DFT results

CeCo2Ni (R-3m); r²SCAN; computed band gap: 0.00 eV
C₇H₅N₃S₂ (P1); PBE+D3; formation energy: 0.18 eV per atom
Sb₂SiV₄ (I4/mcm); r²SCAN; net magnetic moment: 0.00 μB per atom
Ti5ZnSb3 (P63/mcm); r²SCAN; net magnetic moment: 0.00 μB per atom
AsLaO₃ (Pnma); r2SCAN+rVV10; volume: 14.0 Å³ per atom
FeO₃V (Cc); r2SCAN+U; computed least direct gap: 0.57 eV
RbLi3TiO4 (P-1); r²SCAN; volume: 11.3 Å³ per atom
LiBF4 (Cmcm); GW (G₀W₀@r2SCAN); computed band gap: 14.62 eV